Simulation summary

Q: What does HSE06 + Boltzmann transport with a constant mean free path give for Pt5ZnAs [P4/mmm] (at the r2SCAN equilibrium geometry) (remark: not checked against measurements)?
A: The transverse orbital magnetoresistance Δρ/ρ at Bλ = 100 T nm (averaged over three axes) is 1.4 %, the transverse orbital magnetoresistance Δρ/ρ at Bλ = 1000 T nm (averaged over three axes) is 35 %, the relative resistivity change from orbital motion in a longitudinal magnetic field, averaged over three axes at Bℓ = 100 T nm is 0.51 % and the relative resistivity change from orbital motion in a longitudinal magnetic field, averaged over three axes at Bℓ = 1000 T nm is 13 %.

Task: estimate the ωB97X-D3(BJ) result for the gas-phase insertion WCl5 + SiF2 → W(SiClF2)Cl4.
Answer: r(W···Cl) in the product (cleaved bond) 2.87 Å, Mayer bond order of the broken W-Cl bond in the product 0.26, new W–Si bond length in the product 2.47 Å, Mayer bond order of the new W-Si bond in the product 0.91, new Si–Cl bond length in the product 2.07 Å and Mayer bond order of the new Si-Cl bond in the product 1.07

Q: What does DFT (r2SCAN) give for interstitial H near the interface of orthorhombic Hf0.5Zr0.5O2(100) on amorphous SiO2 (4.0 Å into the orthorhombic Hf0.5Zr0.5O2 from interface 2, bonded to 1 O at charge +1, bonded to 2 Hf + 1 Zr at charge -1, Fermi level at the VBM of orthorhombic Hf0.5Zr0.5O2, against H2 molecules) (remark: one site in one model; the H stays a proton, with its electrons on the stack's own atoms; not checked against measurements)?
A: The ΔE_f, charge state 0 is 2.24 eV.

Task: estimate the r2SCAN+rVV10 result for vacancy-compensated Er-doped Pca2₁ ZrO2, Er on 6.25% of cation sites and vacancies on 1.56% of O sites ((001)-oriented film at +2% biaxial strain, single Zr30Er2O63 special quasirandom structure).
Answer: cell volume per cation 35.19 Å3, mean displacement of the anions along the polar axis from the cubic fluorite positions 0.248 Å and average in-plane stress (positive = tensile, negative = compressive) 7.7 GPa

Q: What does HSE06 ΔSCF give for a Si atom (bonded to 3 O at 1.62 to 1.64 Å and 1 Si at 2.43 Å; 1.3 Å from the defect's centre; 2.9 Å into the amorphous SiO2 from the interface) at an O vacancy (charge 0; 3.9 Å into the amorphous SiO2 from the interface) in a stack of SiO2 on Si(001) (model 2) (remark: atoms' shifts narrowly missed their lab check; one small model of the interface; the frozen core made Si's shifts 12% too large in test molecules; includes this model's interface dipole)?
A: The Si 2p core-level shift relative to the mean binding energy inside defect-free Si is 3.35 eV.

Task: estimate the rev-vdW-DF2 result for SiH(CH3)3 adsorbed on the Cu(111) surface (remark: this method missed its lab check).
Answer: adsorption energy E_ads (negative = bound) -0.54 eV and formation energy relative to CH4(g), SiH4(g) and H2(g) 0.14 eV

Task: estimate the r2SCAN+rVV10 result for Mn single atom on pristine 2D hexagonal bilayer SiO2, free-standing (at its final position after adsorption) (remark: this method missed its lab check).
Answer: absolute out-of-plane displacement from the sheet mid-plane 5.13 Å

Q: What does transition-state theory on optB88-vdW//r2SCAN+rVV10 give for the reaction [C11H19O2]* + MoO2Cl2 → Cl* + [C11H19O2]MoO2Cl at a full inhibitor layer of 2,2,6,6-tetramethyl-3,5-heptanedione (enol) (bound by Hthd + NH2* → C11H19O2* + NH3; 1.7 per nm²), less one molecule per cell, on non-crystalline Si3N4 with 4.3 surface NH2 and 4.3 surface NH per square nanometer (cell footprint 1.16 nm², gas pressure set to 10 Pa) (remark: not checked against measurements; its edge-sharing tetrahedra may be unusually reactive; one patch of a glass that a learned potential made; the reference layer relaxed to a lower form; the slab has a lower form; with estimated vibrations)?
A: The log10 k_fwd (k_fwd in s⁻¹, adsorbed reactant) at 400 °C is -8.2.

Q: What does ωB97M(2)//PBE0-D3(BJ) give for the gas-phase reaction BiCl2(NiPr2) → BiCl2 + NiPr2 (remark: not checked against measurements)?
A: The bond dissociation energy at 298 K (as an enthalpy) is 193.7 kJ mol⁻¹.

Task: estimate the ωB97X-D3(BJ) result for the transition state of the gas-phase oxidative addition Rh(C2H4)(acac) + CH3CH2I → Rh(C2H4)(C2H5)(acac)I (singlet path; acac: acetylacetonate).
Answer: magnitude of the imaginary wavenumber 302 cm-1 and Hirshfeld group charge Q of the atoms originating from the first reactant -0.06 e

Q: What does PBE0-D3(BJ)/SMD//B3LYP-D4 with 12 explicit outer waters give for the aqueous equilibrium [Ce(H2O)8]³⁺ + H2PO4⁻ ⇌ [Ce(H2PO4)(H2O)7]²⁺ + H2O (ligand, in any protonation state: phosphate) (remark: the same calculation in ωB97M-V/SMD missed its lab check; the method's mean absolute error on like measurements is 2.2 log units)?
A: The log₁₀ K_bind (25 °C) is 2.3.

Task: estimate the DFT (r2SCAN) result for a Ga atom (with a share of the trapped electrons; neighbours O at 1.82, 1.94 and 2.02 Å; nearest metal Zn at 2.34 Å; 2.41 Å from the defect) at interstitial H (charge -1; as a hydroxyl; nearest metals Ga at 2.4 Å, In at 2.7 Å, In at 2.7 Å, In at 2.8 Å and In at 2.8 Å) in amorphous multicomponent oxide with In, Ga and Zn cations in a mole ratio of 2:1:1 (remark: not checked against measurements; a learned potential made the glass; metals trap two of the electrons, and in HSE06 such forms are almost never as stable as charge +1; without the cell's charged background, about 0.2 eV higher per unit of positive charge; with the core hole its sign may differ).
Answer: initial-state contribution to the Ga 1s binding energy shift from the average over Ga atoms in the defect-free film -0.17 eV and initial-state chemical shift of the Ga 1s XPS binding energy from the same atom's defect-free value 0.05 eV

Task: estimate the HSE06 on r2SCAN geometries result for an O atom (bonded to 1 In, 1 Ga and 2 Zn; 3.37 Å from the defect) at an O vacancy (charge 0; the missing O was bonded to 1 Ga and 3 Zn; nearest metals Zn at 1.5 Å, Ga at 1.5 Å, Zn at 2.0 Å, Zn at 2.3 Å and Zn at 3.4 Å) in amorphous multicomponent oxide with In, Ga and Zn cations in a mole ratio of 1:3:6 (remark: such values missed their lab check; a learned potential made the glass).
Answer: ¹⁷O C_Q -3.40 MHz

Task: estimate the hybrid DFT (HSE06) result for a P interstitial (P(i)) in InP (charge 0, spin 1/2, about Cs symmetry, nucleus: P with 1 P at 2.13 Å and 3 In at 2.45 to 2.94 Å, part of the defect and with the most spin).
Answer: Voronoi spin population of the atom 0.559 electrons, net s-electron spin within the atom's projector augmented-wave sphere 0.007 electrons, spin-up minus spin-down p occupation in the atom's PAW sphere 0.287 electrons and d-orbital spin population in the atom's PAW sphere 0.002 electrons

Q: What does RPBE//r2SCAN+rVV10 give for the etch step *Al + *OH + HF(g) + HF(g) → *Al-F + HF(g) + H2O(g) (HF turning OH into H2O, with a second HF as the proton's relay) on amorphous Al2O3 with 7.2 OH per nm² (1.11 nm² cell) (remark: not checked against measurements; one patch of a glass that a learned potential made; the surface is metastable, as it has a lower form)?
A: The ΔE_TS (relative to the separated reactants) is -0.62 eV, the reverse reaction barrier with the products still adsorbed is 0.37 eV and the overall activation barrier including product desorption (maximum energy increase from any state to a subsequent one) is 0.45 eV.

Q: What does r2SCAN + T-matrix and Boltzmann transport give for O incorporated on the As sublattice (OAs) in GaAs (neutral charge state, spin S = 1/2, off-site relaxation of oxygen) (remark: this method missed its lab check; leaves out scattering by the defect's spin or reorientation)?
A: The threshold defect concentration (10% decrease in lattice thermal conductivity κ_lat, 300 K) is 5.9e+18 per cm³ and the threshold defect concentration (50% decrease in lattice thermal conductivity κ_lat, 300 K) is 9.1e+19 per cm³.

Q: What does scalar-relativistic PBE0 give for the Li + Ga system (two neutral atoms in free space) (head-on impact, CM-frame energies, lowest electronic state obtained) (remark: not checked against measurements)?
A: The minimum interatomic separation R_min in a collision at 1000 eV is 0.2687 Å and the minimum interatomic separation R_min in a collision at 3000 eV is 0.1596 Å.

Task: estimate the LAK on r2SCAN geometries result for an O atom (bonded to 1 In and 2 Ga at 1.88 to 2.11 Å) in amorphous InGaZnO4 of low density (5.53 g/cm³) (defect-free, quenched sample 3) (remark: such values missed their lab check; a learned potential made the glass).
Answer: ¹⁷O C_Q 5.71 MHz

Q: What does ωB97M-V/SMD//B3LYP-D4 give for the splitting of Si(OH)3-OSi(OH)3 (model cluster for SiO2) at its Si–O bond by aqueous HF with two etchant molecules taking part (3 additional explicit water molecules, 1 M preassociated etchant, alternative associative pathway, not the lowest path found) (remark: this method missed its lab check)?
A: The activation free energy at 25 °C (largest rise from the reactants or any earlier minimum) is 53.3 kJ mol⁻¹.

Q: What does PBE0-D3(BJ)/SMD//B3LYP-D4 give for the solution-phase reaction H2SO4 + Ge(OH)3(OSiH3) → S(O)2(OH)(OGe(OH)3) + SiH3(OH) (solvent: water) (purely implicit solvation in pure water, undissociated molecules at 1 M) (remark: checked against only a few measurements)?
A: The reaction Gibbs energy Δ_rG at 25 °C is 5.9 kJ mol⁻¹.

Q: What does ωB97X-D3(BJ) give for gaseous InCl(PH3) (name: chloro(phosphine)indium)?
A: The zero-point vibrational energy is 0.733 eV, the smallest harmonic wavenumber is 88 cm-1 and the largest harmonic wavenumber is 2508 cm-1.

Task: estimate the PBE0-D3(BJ)//ωB97X-D3(BJ) result for the gas-phase dissociative ionization e⁻ + InMe2(OH) → InMe2 + OH⁺ + 2 e⁻ (remark: not checked against measurements).
Answer: thermochemical onset at 0 K 16.79 eV

Task: estimate the DFT-LDA result for tetragonal P42/nmc HfO2 with Sr substituting 3.12% of the cation sites and charge-compensating vacancies on 1.56% of the O sites (ε_xx = ε_yy = -2% referred to the polar phase's (001) plane, this phase's own lowest-energy orientation, one SQS realization, Hf31SrO63) (remark: not checked against measurements; the tetragonal cell is distorted, and is tetragonal only on average).
Answer: mean electronic dielectric constant 5.13

Task: estimate the DFT (PBEsol) result for a Ge substitutional (GeAu) in Au (remark: this method missed its lab check).
Answer: change in defect formation energy at -1.5% volumetric strain under hydrostatic deformation 16 meV, change in defect formation energy at +1.5% volumetric strain under hydrostatic deformation -19 meV, change in defect formation energy at -2% biaxial strain in the (111) plane -42 meV, change in defect formation energy at +2% biaxial strain in the (111) plane -61 meV, formation energy change ΔE_form (uniaxial stress ∥ [100], -1% strain) -3 meV and formation energy change ΔE_form (uniaxial stress ∥ [100], +1% strain) -5 meV

Task: estimate the PBEsol on r2SCAN geometries result for sodium replacing cobalt in CoSi2 [No. 225] (remark: not checked against measurements).
Answer: dissolution energy of Na with elemental bulk Na and Co as reference states 5.17 eV

Q: What does r2SCAN on PBEsol geometries give for antimony replacing iridium at the 60-degree (1/2)⟨110⟩ dislocation in Ir [Fm-3m] (b = 1/2⟨110⟩, ξ ∥ ⟨110⟩, (111) glide plane, defect repeated periodically every 8.1 Å along the line) (remark: this method missed its lab check in other metals)?
A: The dislocation binding energy E_b (E_b > 0 means attraction) is 1.14 eV.

Task: estimate the hybrid DFT (HSE06) result for the Pt-N pair (PtSi–NSi) in Si (charge 0, spin 1/2, about C1 symmetry, nucleus: Si with 4 Si at 2.35 to 2.36 Å, 5.98 Å from the atom with the most spin) (remark: this charge is never the stable one; the isotropic part lacks core polarization).
Answer: ²⁹Si Fermi contact term -28.1 MHz and silicon-29 dipolar hyperfine coupling constant (A∥ − A_iso)/2 -3.93 MHz

Q: What does scalar-relativistic MP2 give for an isolated pair of neutral Li and Al atoms (lowest electronic state found, relative to the separate atoms) (remark: not checked against measurements)?
A: The interaction energy ΔE_int at 2 Å is 0.248 eV and the interaction energy ΔE_int at 2.2 Å is -0.350 eV.

Q: What does ωB97M-V//ωB97X-D3(BJ) give for the gas-phase ion-pair formation e⁻ + SOBr → SO⁺ + Br⁻ + e⁻ (remark: not checked against measurements)?
A: The thermochemical onset at 0 K is 8.80 eV.

Task: estimate the transition-state theory on HSE06-D3(BJ)//r2SCAN+rVV10 result for the reaction O-H* + HfCp(OMe)3 → O-Hf(C5H5)(OMe)2* + MeOH (HfCp(OMe)3 = (cyclopentadienyl)trimethoxohafnium) on amorphous SiO2 surface bearing 4.1 OH groups per nm² (cell footprint 1.45 nm², gas pressure set to 10 Pa) (remark: not checked against measurements; one patch of a glass that a learned potential made; the slab has a lower form).
Answer: E_A (Arrhenius) for volatile product desorption at 250 °C 0.41 eV and log10 of the desorption rate constant of the gaseous product in s⁻¹ at 250 °C 13.0

Task: estimate the rev-vdW-DF2//r2SCAN+rVV10 result for the reaction MoO2Br2 → MoOBr2* + O* on clean Co(0001) surface (surface cell area 0.84 nm²) (remark: not checked against measurements).
Answer: E(adsorbed products) − E(separated reactants), with the surface annealed -2.06 eV

Task: estimate the ωB97M-V//ωB97X-D3(BJ) result for the gas-phase dissociative ionization e⁻ + InH(OEt) → InH + OEt⁺ (rearranged) + 2 e⁻ (remark: not checked against measurements).
Answer: thermochemical onset at 0 K 8.03 eV